First-principles data

Calculations on $\mathrm{Ge_{Ga}}$ (site 3 of 3) in Sr-Ga compound Sr$_{2}$Ga$_{3}$ (C2/c) (substitution level 1/18) with r²SCAN yield a near-Fermi-level density of states (DOS, window half-width ≈ 0.4 eV) of 0.491 states/eV per atom.

Calculations on Pd$_{2}$BiTe$_{3}$ (palladium bismuth telluride) (P$\bar{3}$m1) with optB88-vdW yield a near-Fermi-level density of states (DOS, window half-width ≈ 0.4 eV) of 0.481 states/eV per atom.

Calculations on Cu$_{2}$SnTe$_{3}$ (copper tin telluride) (Cm) with HSE06 yield a near-Fermi-level density of states (DOS, window half-width ≈ 0.4 eV) of 0.054 states/eV per atom.

Calculations on $\mathrm{Ge_{Al}}$ (site 1 of 3) in Pd-Ni-Al compound Pd$_{4}$NiAl$_{5}$ (P4/mmm) (substitution level 1/20) with r²SCAN+rVV10 yield a near-Fermi-level density of states (DOS, window half-width ≈ 0.4 eV) of 0.324 states/eV per atom.

Calculations on TaW$_{3}$Mo$_{2}$N$_{6}$ (tantalum tungsten molybdenum nitride) (Cm) with BEEF-vdW yield a near-Fermi-level density of states (DOS, window half-width ≈ 0.4 eV) of 0.497 states/eV per atom.

With TM, we obtain for $\mathrm{Ga_{Zr}}^{0}$ (next to 3 Bi, 2 Ga and 10 Zr) in Zr-Ga-Bi compound Zr$_{10}$Ga$_{3}$Bi$_{3}$ (P$\bar{6}$2m) (32-atom host supercell) a near-Fermi-level density of states (DOS, window half-width ≈ 0.4 eV) of 0.691 states/eV per atom.

Calculations on a neutral O interstitial in ScHfPt (Pnma) (24-atom cell) with HSE06 yield a near-Fermi-level density of states (DOS, window half-width ≈ 0.4 eV) of 0.428 states/eV per atom.

Calculations on $\mathrm{Zr_{Hf}}$ (site 2 of 4) in ordered Hf$_{0.875}$Ti$_{0.125}$C (R$\bar{3}$m) (substitution level 1/21) with HSE06 yield a near-Fermi-level density of states (DOS, window half-width ≈ 0.4 eV) of 0.102 states/eV per atom.

Calculations on a neutral V-on-Ti antisite (site 4 of 4) in Ti4TaV3Si8 (Pmm2) (32-atom cell) with OFR2 yield a near-Fermi-level density of states (DOS, window half-width ≈ 0.4 eV) of 0.621 states/eV per atom.

Calculations on Zr$_{4}$C$_{3}$O (Cmmm) with SCAN+rVV10 yield a near-Fermi-level density of states (DOS, window half-width ≈ 0.4 eV) of 0.243 states/eV per atom.

With vdW-DF-cx, we obtain for $\mathrm{V_{Nb}}^{0}$ in Nb-Ir-Co compound NbIrCo$_{4}$ (F$\bar{4}$3m) (24-atom host supercell) a near-Fermi-level density of states (DOS, window half-width ≈ 0.4 eV) of 1.350 states/eV per atom, a degree of spin polarisation around E$_{F}$ of -51.06 %, a net spin magnetisation per cell of 25.09 Bohr magnetons and a largest single-site spin moment (m$_{max}$) of 1.543 Bohr magnetons.

Calculations on $\mathrm{Ge_{C}}$ (site 1 of 2) in ZrTa$_{4}$C$_{3}$ (zirconium tantalum carbide) (P6$_{3}$/mmc) (doped with 16.7% germanium) with HSE06 yield a near-Fermi-level density of states (DOS, window half-width ≈ 0.4 eV) of 0.433 states/eV per atom.

Calculations on the Sn_{Al} defect in Al2Pd5U (I4/mmm) (12.5% Sn doping) with r²SCAN yield a near-Fermi-level density of states (DOS, window half-width ≈ 0.4 eV) of 0.566 states/eV per atom, a degree of spin polarisation around E$_{F}$ of 57.33 %, a net spin magnetisation per cell of 9.535 Bohr magnetons and a largest single-site spin moment (m$_{max}$) of 2.405 Bohr magnetons.

Calculations on a neutral Ge vacancy in SrRhIrGe2 (I-4m2) (25-atom cell) with HSEsol yield a near-Fermi-level density of states (DOS, window half-width ≈ 0.4 eV) of 0.308 states/eV per atom.

Calculations on Y3Pd2Cd4 (C2/m) with r²SCAN yield a near-Fermi-level density of states (DOS, window half-width ≈ 0.4 eV) of 0.451 states/eV per atom.

Calculations on WTiSiGe$_{3}$ (C2) with HSE06 yield a near-Fermi-level density of states (DOS, window half-width ≈ 0.4 eV) of 0.274 states/eV per atom.